Simulation summary

We ran HISS on one Cl atom replacing one O atom in a-InGaZnO4 (at an O site originally bonded to Ga at 1.82 Å, Zn at 2.01 Å, In at 2.11 Å) (remark: a learned potential made the glass; not checked against measurements; one site in one model) and found that its reaction energy of filling the O vacancy (negative if favourable) (from ½Cl2, charge 0 when empty and +1 when filled, Fermi level at the conduction band minimum) is -1.50 eV and its reaction energy of filling the O vacancy (negative if favourable) (from ½Cl2, charge +2 when empty and +1 when filled, Fermi level at the conduction band minimum) is -2.46 eV.